Calculations on the (1 1 0) surface of tetragonal Al₃CoNiRh (P4mm) (film 6.2 angstroms in thickness) with r2SCAN (remark: doubtful: it includes the strain energy of another functional's geometry) yield a surface formation energy of 2.01 J/m^2. Calculations on the (100) surface of CSi7 (C2/m) (3.7 Å film) with PET-OMat-S (machine-learned potential) yield a surface formation energy of 0.46 J/m^2. With r2SCAN, we obtain for the (1 0 0) surface of orthorhombic Al₄Ga₂La (Cmmm) (film 10.6 angstroms in thickness) a surface formation energy of 0.90 J/m^2. Calculations on the (0 0 1) surface of monoclinic Mo₈Ta₃ (C2/m) (film 11.9 angstroms in thickness) with SG4 (remark: doubtful: it includes the strain energy of another functional's geometry) yield a surface formation energy of 3.63 J/m^2. Calculations on the (1 0 0) surface of tetragonal Hf₂PtSi₂ (P4/mbm) (film 9.5 angstroms in thickness) with PBEsol yield a surface formation energy of 2.16 J/m^2. With LDA, we obtain for the (010) surface of InAlS2 (Ima2) (9.0 Å film) (remark: doubtful: it includes the strain energy of another functional's geometry) a surface formation energy of 0.33 J/m^2. With SCAN, we obtain for the (1 1 0) surface of monoclinic CsH₂N (P2₁/m) (film 9.6 angstroms in thickness) (remark: doubtful: it includes the strain energy of another functional's geometry) a surface formation energy of 0.08 J/m^2. Calculations on the (0 0 1) surface of tetragonal InRh₄Sn₆ (I4̄2m) (film 9.7 angstroms in thickness) with MACE-MPA-0 (machine-learned potential) yield a surface formation energy of 0.84 J/m^2. With HSE06, we obtain for the (1 0 0) surface of tetragonal Cu₃Pt₄Sn (I4/mmm) (film 4.0 angstroms in thickness) (remark: doubtful: it includes the strain energy of another functional's geometry) a surface formation energy of 1.66 J/m^2. Calculations on the (1 1 0) surface of NaCl-type ScSe (film 9.5 angstroms in thickness) with r2SCAN yield a surface formation energy of 0.90 J/m^2. With LDA, we obtain for the (101̄0) surface of hexagonal CoIrNb (P6₃/mmc) (film 10.9 angstroms in thickness) a surface formation energy of 3.10 J/m^2. Calculations on the (0 0 1) surface of cubic AuZn (P2₁3) (film 5.0 angstroms in thickness) with HSE06 (remark: doubtful: it includes the strain energy of another functional's geometry) yield a surface formation energy of 0.79 J/m^2. Calculations on the (112̄0) surface of rhombohedral Cl₆NbRb (R3̄m) (film 19.2 angstroms in thickness) with PET-OMAD-S (machine-learned potential) yield a surface formation energy of 0.02 J/m^2. With PBEsol, we obtain for the (112̄0) surface of rhombohedral Ag₆Cu (R3̄m) (film 5.7 angstroms in thickness) a surface formation energy of 1.23 J/m^2. With PET-MAD-S 1.6 (machine-learned potential), we obtain for the (1 0 0) surface of orthorhombic CuIr₂La₂ (Immm) (film 8.6 angstroms in thickness) a surface formation energy of 1.23 J/m^2. Calculations on the (1 1 0) surface of tetragonal S₄ScY₄ (I4/m) (film 11.9 angstroms in thickness) with HISS (remark: doubtful: it includes the strain energy of another functional's geometry) yield a surface formation energy of 1.07 J/m^2. With PBEsol, we obtain for the (1 0 0) surface of tetragonal Ga₂In₂Mg (P4/mbm) (film 3.6 angstroms in thickness) a surface formation energy of 0.73 J/m^2. Calculations on the (1 0 0) surface of monoclinic HfMg₂O₄ (C2/m) (film 10.6 angstroms in thickness) with r2SCAN yield a surface formation energy of 0.81 J/m^2. With vdW-DF-C09, we obtain for the (110) surface of La4Pd2Sn5 (C2/m) (12.9 Å film) (remark: doubtful: it includes the strain energy of another functional's geometry) a surface formation energy of 1.36 J/m^2. Calculations on the (1 0 0) surface of tetragonal CuGeHfSi (P4/nmm) (film 11.1 angstroms in thickness) with SevenNet-0 (machine-learned potential) yield a surface formation energy of 1.42 J/m^2. Calculations on the (0 0 1) surface of orthorhombic CuNaTe₃Zr (Pnma) (film 5.4 angstroms in thickness) with HSE06 yield a surface formation energy of 0.22 J/m^2. Calculations on the (0 1 0) surface of orthorhombic Ag₃Au₂ (Immm) (film 4.1 angstroms in thickness) with EAM (force field) yield a surface formation energy of 1.02 J/m^2. Calculations on the (112̄0) surface of hexagonal B₄ScV (P6/mmm) (film 4.5 angstroms in thickness) with HSE06 (remark: doubtful: it includes the strain energy of another functional's geometry) yield a surface formation energy of 3.56 J/m^2. Calculations on the (0 0 1) surface of tetragonal CaNi₄Si₆ (I4̄2m) (film 12.6 angstroms in thickness) with LDA (remark: doubtful: it includes the strain energy of another functional's geometry) yield a surface formation energy of 1.43 J/m^2.